First-principles data

Crystal, System, Functional, Remark, out-of-plane electric field Ez inside the film (negative if antiparallel to P) [MV/cm]
wurtzite Al0.67Sc0.33N(0001) film sandwiched between two Al(111) electrodes under short-circuit boundary conditions, "8 cation planes thick, ordered alloy with zigzag chains of the rarer cation, fcc Al strained to fit the film, abrupt single-domain model, with 2/3 N added for each outermost cation at its top interface, polarized toward the top interface", PBEsol on r2SCAN+rVV10 geometries, not checked against measurements; an electrode reconstructed, 0.1
"MFM capacitor at V = 0 (film: Pca21 ZrO2 (001), both electrodes: Ta (110))", "8 cation planes thick, bcc Ta strained to fit the film, abrupt single-domain model, polarization counted from cubic fluorite", RPBE on r2SCAN+rVV10 geometries, not checked against measurements, 1.1
"MFM capacitor at V = 0 (film: Pca21 Hf0.5Zr0.5O2 (001), both electrodes: Mo (110))", "8 cation planes thick, ordered alloy, bcc Mo strained to fit the film, abrupt single-domain model, polarization counted from cubic fluorite, with W in place of all the outermost cations and 1 O added for each outermost cation at its top interface, polarized away from the top interface", LDA on r2SCAN+rVV10 geometries, not checked against measurements; the film became distorted at an interface, -4.0
"shorted parallel-plate capacitor made of (0001)-oriented WZ Zn0.67Mg0.33O and (111)-oriented, nitrogen-terminated NbN electrodes", "8 cation planes thick, ordered alloy with zigzag chains of the rarer cation, rock-salt NbN strained to fit the film, abrupt single-domain model", PBEsol on r2SCAN+rVV10 geometries, "not checked against measurements; an electrode reconstructed; a band edge is near the Fermi level in r2SCAN+rVV10, so carriers may spill into the film", 0.9
short-circuited WN(0001)/Hf0.5Zr0.5O2(001)/WN(0001) capacitor with a polar Pca2_1 film and W-terminated electrodes, "8 cation planes thick, ordered alloy, NiAs-type WN strained to fit the film, abrupt single-domain model, polarization counted from cubic fluorite", PBEsol in Quantum ESPRESSO on r2SCAN+rVV10 geometries, not checked against measurements; the electrode is strained by up to 7.2%, -0.3
"shorted KNbO3-based FeCAP (P4mm phase, (001) orientation) with Al(001) electrodes", "17 cation planes thick, ending in NbO2, fcc Al strained to fit the film, abrupt single-domain model", LDA on r2SCAN+rVV10 geometries, "not checked against measurements; sensitive to the k-mesh; carriers spilled into the film in r2SCAN+rVV10, so barriers and fields reflect a pinned band edge, not the interface", 0.1
"MFM capacitor at V = 0 (film: Pca21 Hf0.5Zr0.5O2 (111), both electrodes: Ru (0001))", "6 cation planes thick, ordered alloy, hcp Ru strained to fit the film, abrupt single-domain model, polarization counted from cubic fluorite, with 1/2 O added and 1/2 H added for each outermost cation at its top interface, polarized away from the top interface", r2SCAN+rVV10, not checked against measurements, -1.7
a shorted capacitor of wurtzite Zn0.67Mg0.33O (0001) between N-ended TiN(111) electrodes, "8 cation planes thick, ordered alloy with zigzag chains of the rarer cation, rock-salt TiN strained to fit the film, abrupt single-domain model", LDA on r2SCAN+rVV10 geometries, "not checked against measurements; the electrode is strained by up to 6.1%; an electrode reconstructed; a band edge is near the Fermi level in r2SCAN+rVV10, so carriers may spill into the film", 3.7
a shorted capacitor of polar (Pca21) Hf0.5Zr0.5O2 (001) between W(110) electrodes, "8 cation planes thick, ordered alloy, at +1% biaxial strain, bcc W strained to fit the film, abrupt single-domain model, polarization counted from cubic fluorite", PBEsol on r2SCAN+rVV10 geometries, not checked against measurements, 1.5
"shorted parallel-plate capacitor made of (0001)-oriented WZ Al0.67Sc0.33N and (111)-oriented, hafnium-terminated HfN electrodes", "8 cation planes thick, ordered alloy with zigzag chains of the rarer cation, rock-salt HfN strained to fit the film, abrupt single-domain model", RPBE on r2SCAN+rVV10 geometries, "not checked against measurements; a band edge is near the Fermi level in r2SCAN+rVV10, so carriers may spill into the film", -2.4
short-circuited TiN(111)/Hf0.5Zr0.5O2(001)/TiN(111) capacitor with a polar Pca2_1 film and Ti-terminated electrodes, "8 cation planes thick, ordered alloy, rock-salt TiN strained to fit the film, abrupt single-domain model, polarization counted from cubic fluorite, with 1/2 O added for each outermost cation at its top interface, polarized away from the top interface", r2SCAN+rVV10, not checked against measurements; the film became distorted at an interface, -0.8
wurtzite AlN(0001) film sandwiched between two Cu(001) electrodes under short-circuit boundary conditions, "8 cation planes thick, fcc Cu strained to fit the film, abrupt single-domain model", RPBE on r2SCAN+rVV10 geometries, not checked against measurements; the electrode is strained by up to 6.4%, -4.6
"shorted KNbO3-based FeCAP (P4mm phase, (001) orientation) with Rh(001) electrodes", "17 cation planes thick, ending in NbO2, fcc Rh strained to fit the film, abrupt single-domain model", TASK on r2SCAN+rVV10 geometries, "not checked against measurements; sensitive to the k-mesh; carriers spilled into the film in r2SCAN+rVV10, so barriers and fields reflect a pinned band edge, not the interface", -2.4
"FE BaTiO3 (tetragonal, P4mm, (001) orientation) between the Ru-terminated faces of two RuAl(001) electrodes shorted together", "16 cation planes thick, ending in TiO2 below and BaO above, CsCl-type RuAl strained to fit the film, abrupt single-domain model, polarized toward the top interface", LDA on r2SCAN+rVV10 geometries, "not checked against measurements; the electrode is strained by up to 5.9%; carriers spilled into the film in r2SCAN+rVV10, so barriers and fields reflect a pinned band edge, not the interface", -2.0
short-circuited MoN(0001)/ZrO2(001)/MoN(0001) capacitor with a polar Pca2_1 film and Mo-terminated electrodes, "8 cation planes thick, NiAs-type MoN strained to fit the film, abrupt single-domain model, polarization counted from cubic fluorite", PBEsol on r2SCAN+rVV10 geometries, not checked against measurements; the electrode is strained by up to 7.6%, 3.8
a shorted capacitor of tetragonal (P4mm) BaTiO3 (001) between RuO2-ended SrRuO3(001) electrodes, "17 cation planes thick, ending in BaO, cubic perovskite SrRuO3 strained to fit the film, abrupt single-domain model, with Pb in place of all the outermost cations at its top interface, polarized toward the top interface", TASK on r2SCAN+rVV10 geometries, not checked against measurements; sensitive to spin, -2.5
"MFM capacitor at V = 0 (film: Pca21 Hf0.5Zr0.5O2 (001), both electrodes: Pt (111))", "8 cation planes thick, ordered alloy, fcc Pt strained to fit the film, abrupt single-domain model, polarization counted from cubic fluorite", r2SCAN+rVV10, not checked against measurements; the electrode is strained by up to 5.7%; an electrode reconstructed, 0.7
short-circuited Cu(001)/Hf0.5Zr0.5O2(001)/Cu(001) capacitor with the film in the ferroelectric Pca2_1 phase, "8 cation planes thick, ordered alloy, fcc Cu strained to fit the film, abrupt single-domain model, polarization counted from cubic fluorite", LDA on r2SCAN+rVV10 geometries, not checked against measurements, 0.2
a shorted capacitor of polar (Pca21) HfO2 (001) between V(110) electrodes, "8 cation planes thick, bcc V strained to fit the film, abrupt single-domain model, polarization counted from cubic fluorite", PBEsol on r2SCAN+rVV10 geometries, not checked against measurements, -1.6
"MFM capacitor at V = 0 (film: Pca21 Hf0.5Zr0.5O2 (001), both electrodes: Ir (111))", "8 cation planes thick, ordered alloy, fcc Ir strained to fit the film, abrupt single-domain model, polarization counted from cubic fluorite", RPBE on r2SCAN+rVV10 geometries, not checked against measurements; the electrode is strained by up to 6.7%, 0.6
short-circuited Al(111)/Hf0.5Zr0.5O2(111)/Al(111) capacitor with the film in the ferroelectric Pca2_1 phase, "6 cation planes thick, ordered alloy, fcc Al strained to fit the film, abrupt single-domain model, polarization counted from cubic fluorite", LDA on r2SCAN+rVV10 geometries, not checked against measurements, 0.7
wurtzite Zn0.67Mg0.33O(0001) film sandwiched between two Pt(111) electrodes under short-circuit boundary conditions, "8 cation planes thick, ordered alloy with zigzag chains of the rarer cation, fcc Pt strained to fit the film, abrupt single-domain model", LDA on r2SCAN+rVV10 geometries, not checked against measurements; a band edge may be pinned at the Fermi level, 3.0
a shorted capacitor of wurtzite AlN (0001) between Mo-ended MoN(0001) electrodes, "8 cation planes thick, NiAs-type MoN strained to fit the film, abrupt single-domain model", LDA on r2SCAN+rVV10 geometries, not checked against measurements, 3.6
wurtzite AlN(0001) film sandwiched between two Mo(110) electrodes under short-circuit boundary conditions, "10 cation planes thick, bcc Mo strained to fit the film, abrupt single-domain model", RPBE on r2SCAN+rVV10 geometries, not checked against measurements, 2.8
"shorted PbTiO3-based FeCAP (P4mm phase, (001) orientation) with Pt(001) electrodes", "17 cation planes thick, ending in PbO, fcc Pt strained to fit the film, single domain, with Ba in place of all the outermost cations at its top interface, polarized toward the top interface", TASK on r2SCAN+rVV10 geometries, "not checked against measurements; carriers spilled into the film in r2SCAN+rVV10, so barriers and fields reflect a pinned band edge, not the interface", -4.4
"shorted KNbO3-based FeCAP (P4mm phase, (001) orientation) with Pd(001) electrodes", "16 cation planes thick, ending in NbO2 below and KO above, fcc Pd strained to fit the film, abrupt single-domain model, polarized toward the top interface", PBEsol on r2SCAN+rVV10 geometries, "not checked against measurements; carriers spilled into the film in r2SCAN+rVV10, so barriers and fields reflect a pinned band edge, not the interface", 1.6
"MFM capacitor at V = 0 (film: Pca21 HfO2 (001), both electrodes: W (110))", "8 cation planes thick, bcc W strained to fit the film, abrupt single-domain model, polarization counted from cubic fluorite", RPBE on r2SCAN+rVV10 geometries, not checked against measurements, 1.5
a shorted capacitor of wurtzite AlN (0001) between Rh(001) electrodes, "8 cation planes thick, fcc Rh strained to fit the film, abrupt single-domain model", RPBE on r2SCAN+rVV10 geometries, not checked against measurements, -0.4
"shorted SrMoO3(001)/BaTiO3(001)/SrMoO3(001) MFM stack (tetragonal P4mm ferroelectric, MoO2 electrode termination)", "17 cation planes thick, ending in BaO, cubic perovskite SrMoO3 strained to fit the film, abrupt single-domain model", PBEsol on r2SCAN+rVV10 geometries, "not checked against measurements; carriers spilled into the film in r2SCAN+rVV10, so barriers and fields reflect a pinned band edge, not the interface", -1.6
"shorted parallel-plate capacitor made of (0001)-oriented WZ Al0.67Sc0.33N and (111)-oriented, nitrogen-terminated ZrN electrodes", "8 cation planes thick, ordered alloy with zigzag chains of the rarer cation, rock-salt ZrN strained to fit the film, abrupt single-domain model", PBEsol in Quantum ESPRESSO on r2SCAN+rVV10 geometries, not checked against measurements; an electrode reconstructed, -4.0
wurtzite AlN(0001) film sandwiched between two Ir(110) electrodes under short-circuit boundary conditions, "8 cation planes thick, fcc Ir strained to fit the film, abrupt single-domain model", RPBE on r2SCAN+rVV10 geometries, not checked against measurements, -2.8
a shorted capacitor of polar (Pca21) HfO2 (111) between N-ended WN(0001) electrodes, "6 cation planes thick, NiAs-type WN strained to fit the film, abrupt single-domain model, polarization counted from cubic fluorite", RPBE on r2SCAN+rVV10 geometries, not checked against measurements; the electrode is strained by up to 5.0%; an electrode reconstructed, 5.6